DFT results

antipolar orthorhombic (Pbca) HfO2 with Sc on 3.12% of the cation sites and P on 3.12% of the cation sites (stress-free, one quasi-random Hf30ScPO64 cell) was studied in DFT-r2SCAN (remark: not checked against measurements), where its smallest pseudocubic lattice constant equals 5.004 angstrom, its intermediate pseudocubic lattice parameter equals 5.078 angstrom and its longest cell edge in the pseudocubic setting equals 5.241 angstrom.

the gas-phase protolysis VCl4 + HCOOH → V(HCOO)Cl3 + HCl was studied in collision-limit rate theory on r2SCAN-D4//ωB97X-D3(BJ) (remark: the same calculation in ωB97M-V missed its lab check on rates; no saddle was found, and the real rate may be far lower; a second search found a slower path, over a saddle), where its upper bound on log10(k_∞/cm³ molecule⁻¹ s⁻¹) at 100 °C equals -12.4, its upper bound on log10(k_∞/cm³ molecule⁻¹ s⁻¹) at 200 °C equals -11.8, its upper bound on log10(k_∞/cm³ molecule⁻¹ s⁻¹) at 300 °C equals -11.5 and its upper bound on log10(k_∞/cm³ molecule⁻¹ s⁻¹) at 400 °C equals -11.2.

The reaction Al(HCOO)* + F* + HCOOH(g) → Al(HCOO)2* + HF(g) at a top Al atom (originally bonded to 5 F) on (11-20) face of alpha-AlF3 (in-plane supercell area: 1.39 nm2) was studied in HSE06-D3(BJ)//r2SCAN+rVV10 (remark: not checked against measurements), where its reaction energy ΔE for taking up the ligand equals -1.04 eV.

Within DFT-r2SCAN, a Zn atom (neighbours O at 1.93 and 1.97 Å; H at 1.64 Å; nearest metal Zn at 2.78 Å; 1.58 Å from the defect) at an O vacancy holding one H (charge 0; as H on metal; the missing O was bonded to 4 Zn; nearest metals Zn at 1.5 Å, Zn at 1.6 Å, Zn at 1.8 Å, Zn at 2.4 Å and Zn at 3.5 Å) in amorphous Ga-Zn oxide (Ga:Zn = 1:2) (remark: a learned potential made the glass; this form is never the stable one in HSE06) is found to have a l = 0 component of the spin population in the atom's PAW augmentation sphere of -0.005 electrons, an atomic p spin population (PAW sphere) of 0.030 electrons and an on-site d spin population (PAW sphere) of 0.017 electrons.